First-principles data

Task: estimate the HSE result for a substitutional magnesium impurity at the zirconium site adjacent to a substitutional chlorine impurity at the oxygen site in monoclinic zirconium oxide (space group P2$_{1}$/c, monoclinic) (charge -2, spin 1/2, on the O site with 3 Zr at a mean 2.09 Å, about C1 symmetry, nucleus: Zr with 7 O at 2.04 to 2.30 Å, 5.63 Å from the atom with the most spin) (remark: hardly checked against measurements for such a metal; the orbital term is left out, and may be large; the isotropic part lacks core polarization).
Answer: ⁹¹Zr dipolar hyperfine term T (A∥ = a$_{iso}$ + 2T) 0.38 MHz

Q: What does DD-PBE0 on HSE06 geometries give for a substitutional strontium impurity at the hafnium site adjacent to a substitutional scandium impurity at the hafnium site in ordered Hf$_{0.5}$Zr$_{0.5}$O$_{2}$ (space group Pc, monoclinic) (polar orthorhombic phase, Hf and Zr in alternate (001) planes, charge 0, spin 1/2, about C1 symmetry, nucleus: Zr with 7 O at 2.01 to 2.29 Å, 4.04 Å from the atom with the most spin) (remark: a lower, rearranged state exists; the isotropic part lacks core polarization)?
A: The ⁹¹Zr dipolar hyperfine term T (A∥ = a$_{iso}$ + 2T) is -5.41 MHz.

Task: estimate the DD-PBE0 on HSE06 geometries result for a substitutional zirconium impurity at the lanthanum site in hexagonal lanthanum(III) oxide (charge 0, spin 1/2, about Cs symmetry, nucleus: Zr with 5 O at 2.06 to 2.17 Å, part of the defect and with the most spin) (remark: hardly checked against measurements for such a metal; this charge is never the stable one; the orbital term is left out, and may be large; the isotropic part lacks core polarization).
Answer: ⁹¹Zr dipolar hyperfine term T (A∥ = a$_{iso}$ + 2T) -6.98 MHz

Q: What does PBEsol on HSE06 geometries give for an oxygen vacancy defect adjacent to a substitutional nitrogen impurity at the oxygen site in zircon (ZrSiO$_{4}$) (charge 0, spin 1/2, about Cs symmetry, nucleus: Zr with 7 O at 2.06 to 2.24 Å, 3.76 Å from the atom with the most spin) (remark: this charge is never the stable one; the isotropic part lacks core polarization)?
A: The ⁹¹Zr dipolar hyperfine term T (A∥ = a$_{iso}$ + 2T) is -7.19 MHz.

Q: What does HSE give for the hydrogen interstitial adjacent to a substitutional zirconium impurity at the yttrium site in cubic yttrium(III) oxide (charge -1, spin 1/2, on the Y site with 6 O at a mean 2.28 Å, about C1 symmetry, nucleus: Zr with 6 O at 2.15 to 2.26 Å, part of the defect and with the most spin) (remark: hardly checked against measurements for such a metal; the orbital term is left out, and may be large; the isotropic part lacks core polarization)?
A: The ⁹¹Zr dipolar hyperfine term T (A∥ = a$_{iso}$ + 2T) is -9.94 MHz.